Compound & Symmetry & System & Theory & Remark & Result \\
\hline
CrRh5Cu2 & I4/mmm & - & r2SCAN with spin–orbit coupling & - & magnetic anisotropy constant K -0.15 MJ/m³; E_MCA -0.099 meV per magnetic atom \\
monoclinic IrTe₄W & Cm & - & r2SCAN+rVV10 & - & Vzz at the Ir nucleus 11.7 ×10²¹ V/m²; Ir-site field-gradient asymmetry parameter 0.06; absolute value of eQV_zz/h at the iridium nucleus 230 MHz; maximum iridium nuclear quadrupole resonance (NQR) frequency 115 MHz \\
LT-dimagnesium nickel tetrahydride & - & at 300 K & r²SCAN & - & Cv-weighted anharmonic phonon linewidth as % of frequency 5.6 \\
ZnP4 & P21/c & - & r²SCAN & - & E above hull 57 meV atom⁻¹ \\
V2CSe2 & R-3m & - & r²SCAN & The state that began with all its spins parallel has lost its moments, and lies 0.8 meV per spin above this order in r2SCAN+rVV10, which is far less than parallel spins do in the model. So its spins don't follow the model, and none of these values can be relied on & mean spins by Hirshfeld partitioning (V) 0.25 μB \\
V4ZnGeN2 & P-6m2 & - & r²SCAN & - & d(log moment)/d(log volume) 7.62; bulk modulus (K) 119 GPa \\
orthorhombic barium orthothiosilicate (Ba₂SiS₄) & Pnma & n-type carriers & r2SCAN with spin–orbit coupling & - & Seebeck coefficient (1e+21 cm⁻³ doping, 300 K) -33 μV K⁻¹ \\
tetragonal Br₇Cs₂Cu & I4/mmm & - & r2SCAN+rVV10 shifted to the HSE06 gap & - & linear absorption coefficient (direct transitions, 589 nm) 28 per μm \\